Computed values

With LC-ωPBE-D3(BJ)/SMD//B3LYP-D4, we obtain for Si–O bond cleavage in SiF3-OSiH3 (a cluster model of SiO2) by aqueous NH2OH attacking through its O atom (extra explicit waters: 3, etchant: 1 M, mechanism: associative) (remark: this method missed its lab check) a Gibbs free energy barrier at 25 °C (largest rise from the reactants or any preceding minimum) of 38.5 kJ mol⁻¹ and a log₁₀(k_TST/s⁻¹) per bond (25 °C, [etchant] = 1 M) of 6.1.
Calculations on cyclo[CH(CH2CH3)CH2CH2CH2CH2]* → cyclo[C(CH2CH3)CH2CH2CH2CH2]* + H* on the Al-terminated (10-11) surface of Ni2Al3 with harmonic transition-state theory on r2SCAN+rVV10//rev-vdW-DF2 (remark: the same calculation in rev-vdW-DF2 missed its lab check on barriers) yield a 200 °C forward rate constant, log10(k/s⁻¹) of -3.0, a 300 °C forward rate constant, log10(k/s⁻¹) of -0.3, a 400 °C forward rate constant, log10(k/s⁻¹) of 1.6, a log10 of the backward rate constant in site⁻¹ s⁻¹ at 300 °C and unit coverages of -3.0 and a log10 of the reaction probability per incident gas molecule at 300 °C of -12.1.
Calculations on yttrium-vacancy-assisted migration of yttrium-site zirconium in cubic yttrium oxide in No. 206 (path: the lowest for long-range travel, charge -2) with r²SCAN (remark: a rival form or path lies close; not checked against measurements) yield a lowest principal value of the elastic dipole difference, saddle point minus orientation-averaged ground state (positive = expansive) of -5.5 eV, a middle eigenvalue of ΔP = P_saddle − ⟨P_ground state⟩, with ⟨ ⟩ the average over orientations (positive for lattice expansion) of 5.3 eV and a largest eigenvalue of ΔPij = Pij(saddle) − ⟨Pij(ground state)⟩ averaged over orientations (positive for lattice expansion) of 15.5 eV.
Calculations on B(Ge) in alpha-quartz germanium dioxide in No. 152 (spin state with total moment 1 μB for defect charge 0 and 0 μB for defect charge -1) with HSE06 (remark: the carrier changes its orbital on the way; one vibration describes it poorly; such barriers missed their lab check, and real ones can be far lower) yield a classical electron-capture energy barrier from the crossing of the configuration-coordinate curves, initial charge 0 of 0.60 eV.
Calculations on the SiH3N(CH3)2* → SiH2N(CH3)2* + H* step on Ni-terminated δ-Ni2Si(100), indexed with b < a < c, at an Si precoverage of 13.4 nm⁻² (1.05 nm² surface supercell) with rev-vdW-DF2 (remark: this method missed its lab check on clean surfaces' barriers; the surface itself rearranges) yield a reaction barrier measured from the adsorbed reactant of 0.52 eV and an ETS − E(gas-phase reactant) of -0.48 eV.
With DD-PBE0 on HSE06 geometries, we obtain for the (Cu(Zn) + Ga(Zn)) complex in zinc oxide (charge +1, spin 1/2, about C1 symmetry, nucleus: Zn with 4 O at 1.96 to 1.99 Å, 3.17 Å from the atom with the most spin) (remark: the isotropic part lacks core polarization) a ⁶⁷Zn isotropic hyperfine interaction A_iso of -1.57 MHz and a Zn-67 anisotropic HFCC A_dip (A∥ = A_iso + 2A_dip) of -0.22 MHz.
Calculations on the hcp-Ru Σ7 (0001) twist GB with Ni at the boundary (dopant on Ru site, 2.26 dopant atoms/nm²) with LAK + Landauer transport (remark: the same calculation in r2SCAN missed its lab check on pure metals' clean boundaries; the solute changed the boundary's structure; may not be converged) yield an added area-specific resistance vs. the undoped boundary of 0.006 fΩ m², a resistance-area product of 0.639 fΩ m², a mean reflection coefficient for electrons of 52.0 % and a Landauer conductance divided by cross-sectional area of 0.8136 ×10¹⁵ S/m².
With r2SCAN+rVV10//rev-vdW-DF2, we obtain for the reaction MoO2Cl2* → MoOCl2* + O* on Si-terminated Mo3Si(110) precovered with 17.7 Mo per nm² (1.35 nm² cell) (remark: the same calculation in rev-vdW-DF2 missed its lab check on clean surfaces' barriers; the barrier may be far too high, as the path may not begin at the reactant's lowest pose) an ETS − E(gas-phase reactant) of -7.59 eV.
With HSE06, we obtain for O on As's site next to Sn on Ga's site in zinc-blende GaAs in F-43m (charge +1, spin 1/2, about C3v symmetry, nucleus: Ga with 1 O at 2.03 Å and 3 As at 2.44 to 2.51 Å, 3.82 Å from the atom with the most spin, mean of 3 alike) (remark: this charge is never the stable one) a Voronoi atomic spin population ρ of 0.010 electrons, a s-orbital spin population in the atom's PAW sphere of -0.001 electrons and a p-projected spin magnetization within the atom's PAW sphere of 0.004 electrons.
With optB88-vdW//rev-vdW-DF2, we obtain for the bond-breaking step H2O* → OH* + hydrogen adatom on molybdenum (110) with a preadsorbed CH2CHCHCH2 density of 1.8 nm⁻² (1.12 nm² surface supercell) (remark: not checked against measurements; the layer has a lower arrangement that the search missed) a reaction energy relative to isolated adsorbed species, without coadsorbate interactions of -1.52 eV.
With r2SCAN+rVV10, we obtain for the band of the C-H stretch of CH3 bonded to N (the higher in wavenumber of 2 such; one mode per cell) at the reacting site after the step Zr-O-H* + Hf(NMe2)4 → Zr-O-Hf(NMe2)3* + HNMe2 (earlier: ZrCl4 binds at O-H and loses Cl as HCl, then H2O replaces the grafted group's Cl with OH, releasing HCl (three times)) on α-cristobalite SiO2(101) with 4.9 single silanols per nm² (1.6 nm² cell) (remark: such values missed their lab check in r2SCAN+rVV10; the product may have lower forms) a vibrational frequency in the harmonic approximation of 3010 cm-1, a 0→1 transition wavenumber (Morse oscillator estimate) of 2881 cm-1 and a harmonic wavenumber with deuterium substituted for hydrogen of 2219 cm-1.
Calculations on the reaction N2H4* + Br* → NH2NH* + HBr* on Hf/N-terminated HfN(100) with harmonic transition-state theory on RPBE//rev-vdW-DF2 (remark: freeing the products takes more than this barrier; the path's real top is probably higher; probably too high; only an estimate, as no saddle converged; a reactant or product has no intact minimum) yield a log10(kf/s⁻¹) at 200 °C, per site at unit coverages of -2.4, a log10(kf/s⁻¹) at 300 °C, per site at unit coverages of 0.6 and a log10(kf/s⁻¹) at 400 °C, per site at unit coverages of 2.7.
With r²SCAN, we obtain for an O atom (bonded to 3 Ga; 2.72 Å from the defect) at interstitial H (charge +1; as a hydroxyl; nearest metals Ga at 2.3 Å, Ga at 2.4 Å, Ga at 2.7 Å, Ga at 2.9 Å and Ga at 3.1 Å) in amorphous Ga-Zn-O with Ga:Zn = 5:1 (remark: not checked against measurements; a learned potential made the glass; without the cell's charged background, about 0.2 eV higher per unit of positive charge; with the core hole its sign may differ) an initial-state O 1s core-level binding energy shift relative to the O average in the defect-free film of -0.11 eV and an O 1s binding energy shift in the initial-state approximation, relative to the same atom without the defect of 0.01 eV.
Calculations on vacancy-compensated Y-doped Hf0.5Zr0.5O2 (monoclinic, P21/c) with 12.5% Y on cation sites and 3.12% vacancies on O sites (0% biaxial strain relative to the polar phase's (001) plane, lowest-energy orientation for this phase, one Hf14Zr14Y4O62 SQS cell) with PBEsol (remark: not checked against measurements) yield an energy relative to the polar o-phase (Pca2_1) film of -22.0 meV per formula unit.
Calculations on Be/Si co-doped zinc-blende AlN (4.17% Be and 4.17% Si, as fractions of cation sites) (cell and ions relaxed to zero stress, single Al44Be2Si2N48 SQS cell) with r2SCAN+rVV10 yield a mean Bader net atomic charge on aluminum of 2.49 e, a mean Bader net atomic charge on silicon of 3.15 e, a mean Bader net atomic charge on beryllium of 1.73 e and a mean Bader net atomic charge on nitrogen of -2.49 e.
With r2SCAN on HSE06 geometries, we obtain for the (Ge(La) + N(O)) complex in hexagonal lanthanum oxide (charge +3, spin 1/2, on the O site with 4 La at a mean 2.39 Å, about C1 symmetry, nucleus: Ge with 3 O at 1.75 to 1.77 Å and 1 N at 1.91 Å, part of the defect, 1.91 Å from the atom with the most spin) an e²qQ/h of ⁷³Ge of 28.9 MHz and a Voronoi atomic spin population ρ of -0.002 electrons.
With HISS, we obtain for a near-interfacial germanium vacancy in a SiO2/Si0.75Ge0.25 heterostructure ((001) orientation, Si0.75Ge0.25 strained to match Si) (d = 6.1 Å into Si0.75Ge0.25, interface 2, 1 Ge + 3 Si neighbours bonded to the site, EF at VBM of Si0.75Ge0.25, Ge reference) (remark: one site in one model; a nearby site is lower; a lower state of another sort isn't counted; not checked against measurements) a ΔEf, charge state +1 of 4.18 eV and a ΔEf, charge state 0 of 4.46 eV.
With ωB97M-V/SMD//B3LYP-D4, we obtain for the aqueous cleavage of the Zr-O bond of Zr(OH)3-OSi(OH)3 (a cluster model of a silicate of Zr) by HF2⁻ (3 further explicit waters, etchant at 1 mol/L, a path on which the metal first binds the new group) (remark: this method missed its lab check; includes the metal's uptake of water; the metal may hold too few waters; forms with a further bridge, which can be much lower, were left out) a Gibbs energy of activation Δ‡G for TS1 measured from the isolated reactants (formation of the Zr-F bond, 25 °C) of -21.8 kJ mol⁻¹.
With r²SCAN, we obtain for the (Zn(Ga) + Va(As)) complex in CuAu-I ordered In0.5Ga0.5As in No. 115 (In and Ga in alternate (001) planes (the real alloy is mostly random), charge +2, atom: In with 3 As at 2.57 to 2.58 Å, 3.1 Å from the defect) a ground-state partial charge on indium from Bader analysis of 0.66 e and an In Bader charge variation ΔQ with respect to the perfect lattice of -0.05 e.
Calculations on ZnO with 25% cation-site Be doping in the layered-hexagonal (h-BN-type) phase, layers held planar (wz (0001) in-plane lattice, ε∥ = 0%, 1 SQS, Zn36Be12O48) with r2SCAN+rVV10 yield an average effective coordination number of Zn of 3.4, an average length of bonds to Zn of 1.901 Å, an average effective coordination number of Be of 3.0, an average length of bonds to Be of 1.558 Å, an average effective coordination number of O of 2.6 and an average length of bonds to O of 1.735 Å.
With harmonic transition-state theory on r2SCAN+rVV10//rev-vdW-DF2, we obtain for AlCl3* → AlCl2* + Cl*, Al/Ni-terminated NiAl(110), 2.4 acac nm⁻² precoverage (1.64 nm² cell, acac: acetylacetonate) (remark: the same calculation in rev-vdW-DF2 missed its lab check on clean surfaces' barriers; the saddle has no imaginary mode on a rigid slab; may be too fast, as any rise to the separated fragments isn't counted) a 200 °C forward rate constant, log10(k/s⁻¹) of 10.7, a 300 °C forward rate constant, log10(k/s⁻¹) of 10.9, a 400 °C forward rate constant, log10(k/s⁻¹) of 11.1 and a log10 of the probability of reaction per impinging gas molecule at 300 °C, provided the layer does not block it of 0.0.
Calculations on a Zn atom (neighbours O at 1.94, 2.00 and 2.09 Å; H at 1.53 Å; nearest metal Ga at 3.02 Å; 1.53 Å from the defect) at an O vacancy holding two H (charge 0; as two H on metals; the missing O was bonded to 1 In, 1 Ga and 1 Zn; nearest metals Ga at 1.8 Å, Zn at 1.9 Å, In at 2.2 Å, Ga at 3.2 Å and Ga at 3.5 Å) in a-In–Ga–Zn–O with cation ratio In:Ga:Zn = 3:2:1 with HSE06 on r2SCAN geometries (remark: such values missed their lab check; a learned potential made the glass) yield a zinc-67 quadrupolar coupling C_Q of -32.7 MHz and an electric field gradient asymmetry parameter of 0.76.
With LAK on r2SCAN geometries, we obtain for a Zn atom (bonded to 4 O; 3.71 Å from the defect) at an O vacancy with one H 2.2 Å away (charge -1; as H on metal; the missing O was bonded to 1 Ga and 3 Zn; the metals nearest to the vacant site are Zn at 1.5 Å, Zn at 1.9 Å, Zn at 2.1 Å, Ga at 2.3 Å and Ga at 3.4 Å) in amorphous Ga-Zn-O with Ga:Zn = 1:1 (remark: such values missed their lab check; a learned potential made the glass; the structure isn't a minimum in HSE06; metals trap two of the electrons; the sign means little, as η is near 1) a zinc-67 quadrupolar coupling C_Q of 13.7 MHz.
Calculations on a Ti atom (in Cl3H5HfN3Ti; bonded to 2 N and 3 Cl, and to N of the surface) of the adsorbed product of the step Hf-N-H* + TiCl4 → Hf-N-TiCl3* + HCl (earlier: HfCl4 binds at N-H and loses Cl as HCl, then NH3 replaces the grafted group's Cl with NH2, releasing HCl (three times)) on β-Si3N4(0001) with 6.0 NH2 and 6.0 NH per nm² (coverage 0.67 per nm²) with PBEsol ΔSCF on r2SCAN+rVV10 geometries (remark: its lab check passed, but had no case like this; its calibration, in a metal, may not carry over; the product may have lower forms; less sure, as electrons probably drifted into a level that the hole pulls down; less sure for a transition metal in a compound) yield a Ti 2p3/2 binding energy (referenced to the vacuum level of the adsorbate-free surface, calibrated to one measured line) of 460.27 eV.
With r²SCAN, we obtain for Sc(Mo) in molybdenum disilicide in No. 139 (chemical-potential range limited by precipitation of the pure elements or by vacancies forming spontaneously, without other compounds as competing phases) (remark: not checked against measurements; may not be converged with the cell's size) a dissolution energy of Sc from bulk Sc (Mo-rich) of 1.92 eV and a dissolution energy of Sc from bulk Sc (Si-rich) of 0.51 eV.
Calculations on an antiparallel bilayer of H-WTe2 in AbA BaB stacking (sites lettered from the bottom, anions in capitals) with LDA (remark: not checked against measurements) yield a van der Waals gap (distance between facing atomic planes) of 3.287 Å, a rigid-layer shear mode frequency of 18.7 cm-1 and a rigid-layer compressional mode frequency of 25.4 cm-1.
Calculations on an O atom (bonded to 2 In and 2 Zn; 3.33 Å from the defect) at an O vacancy holding one H (charge -1; as H on metal; the missing O was bonded to 1 In, 1 Ga and 2 Zn; nearest metals Ga at 1.9 Å, Zn at 2.1 Å, In at 2.4 Å, Zn at 2.6 Å and In at 3.3 Å) in a-In–Ga–Zn–O with cation ratio In:Ga:Zn = 1:1:4 with r²SCAN (remark: not checked against measurements; a learned potential made the glass; it may ionize in a larger cell; metals trap two of the electrons, and in HSE06 such forms are almost never as stable as charge +1; without the cell's charged background, about 0.2 eV higher per unit of positive charge; with the core hole its sign may differ) yield an initial-state O 1s core-level binding energy shift relative to the O average in the defect-free film of -0.14 eV and an O 1s binding energy shift in the initial-state approximation, relative to the same atom without the defect of -0.17 eV.
Calculations on gaseous MoO2Cl(NMe2) (name: chloro(dimethylamido)dioxomolybdenum) with binary-encounter-Bethe (BEB) theory on G0W0 levels//ωB97X-D3(BJ) (remark: not checked against measurements) yield a Maxwellian electron-impact ionization rate coefficient at Te = 2 eV of 3e-16 m³/s, a Maxwellian electron-impact ionization rate coefficient at Te = 3 eV of 2.9e-15 m³/s, a Maxwellian electron-impact ionization rate coefficient at Te = 5 eV of 2.1e-14 m³/s and a Maxwellian electron-impact ionization rate coefficient at Te = 10 eV of 1.2e-13 m³/s.
Calculations on Ni/Si-terminated NiSi(010) with one Si atom 3.3 Å below the surface replaced by Sc (crystal axes b, a, c in order of increasing length) with rev-vdW-DF2 yield a z(Sc) − z(top atoms of clean surface) of -3.17 Å, a distance of Sc from the ideal lattice position of 0.36 Å, a nearest Sc–Ni separation of 2.46 Å, a nearest Sc–Si separation of 2.81 Å, a partial charge on Sc from Bader analysis of 1.42 e and a greatest distance moved by a host atom of 0.51 Å.
Calculations on a Cl atom (bonded to Mo; accepting 2 H bonds from O) of intact adsorbed MoO2Cl2 on (-111) face of monoclinic-phase HfO2 hydroxylated to 2.3 terminal and 2.3 bridging OH nm⁻² with 2.3 coadsorbed H2O nm⁻² (adsorption density 0.76 nm⁻²) with r2SCAN ΔSCF on r2SCAN+rVV10 geometries (remark: not checked against measurements; a bond of the surface opens) yield a Cl 2p3/2 binding energy shift relative to Cl bonded to Mo in gas-phase MoO2Cl2 of -3.50 eV, a Cl 2p3/2 binding-energy shift excluding final-state relaxation, relative to Cl bound to Mo in gaseous MoO2Cl2 of -2.21 eV and a final-state contribution to the Cl 2p3/2 core-level shift relative to Cl bonded to Mo in gas-phase MoO2Cl2 of -1.29 eV.
With optB88-vdW//rev-vdW-DF2, we obtain for the reaction Cu(P(CH3)3)(Cp)* + O* → Cu(cyclo[CCHCHCHCH])(P(CH3)3)* + OH* on Cu(111) (remark: this method puts whole depositions too far uphill; an adsorbate's ring lies on the surface, and has nearly left its metal) a reaction energy relative to isolated adsorbed species, without coadsorbate interactions of -0.41 eV.
With harmonic transition-state theory on rev-vdW-DF2, we obtain for the reaction AlI3* → AlI2* + I* on Al/Cu-terminated η2-CuAl(001) (axes b < c < a) (remark: this method missed its lab check on barriers) a 200 °C forward rate constant, log10(k/s⁻¹) of 11.2, a 300 °C forward rate constant, log10(k/s⁻¹) of 11.5, a 400 °C forward rate constant, log10(k/s⁻¹) of 11.7, a log10 of the backward rate constant in site⁻¹ s⁻¹ at 300 °C and unit coverages of 10.5 and a log10 of the reaction probability per incident gas molecule at 300 °C of 0.0.